DFT results

- gas-phase reaction GeH3(NMe2) → GeH4 + MeN=CH2: PBE0-D3(BJ) (remark: not checked against measurements) one-step enthalpic barrier at 298 K 312.3 kJ/mol, activation entropy ΔS‡ at T = 298 K and p = 1 bar for a single step -4 J/(mol K)
- AsH3 adsorbed on α-cristobalite SiO2(101) with 2.4 OSiMe3 and 2.4 OH per nm², coverage 0.61 per nm², intact: r2SCAN+rVV10 (remark: one of several forms of this termination) deformation energy of the surface 0.04 eV, distortion energy of the adsorbate, E_dist,ads 0.00 eV, interaction energy between the deformed adsorbate and the deformed surface -0.37 eV, nonlocal correlation contribution to the adsorption energy (dispersion) -0.22 eV, change in zero-point energy upon adsorption 0.05 eV, highest harmonic wavenumber of the adsorbate 2226 cm⁻¹
- Si–H bond cleavage in the silicon cluster model Si(SiH3)2(OH)-H by OH⁻ in aqueous solution, microsolvated by 3 extra waters, 1 mol/L etchant, associative route: DLPNO-CCSD(T)/CBS//B3LYP-D4 plus ωB97M-V/SMD solvation (remark: this method missed its lab check) G(reactant complex) − G(separated reactants) at 25 °C -16.2 kJ/mol, ΔG of TS1 for Si-O bond formation at 25 °C with respect to the separate reactants 45.2 kJ/mol, relative Gibbs energy of the intermediate adduct (25 °C, separated reactants taken as zero) 18.5 kJ/mol, G(TS2) − G(separated reactants) for Si–H cleavage with 2 H transfers at 25 °C 51.1 kJ/mol, free energy of the product complex with respect to the isolated reactants at 25 °C -85.0 kJ/mol
- amorphous indium gallium zinc oxide with an atomic ratio of In:Ga:Zn = 4:2:3, O atom (bonded to 2 In and 2 Zn; 3.24 Å from the defect) at an O vacancy holding one H (charge -1; as H on metal; the missing O was bonded to 2 In and 2 Zn; nearest metals In at 2.1 Å, Zn at 2.2 Å, Zn at 2.3 Å, In at 2.4 Å and In at 2.8 Å): HSE06 on r2SCAN geometries (remark: such values missed their lab check; a learned potential made the glass; it may ionize in a larger cell; metals trap two of the electrons, and in HSE06 such forms are almost never as stable as charge +1) ¹⁷O quadrupolar coupling constant C_Q -1.39 MHz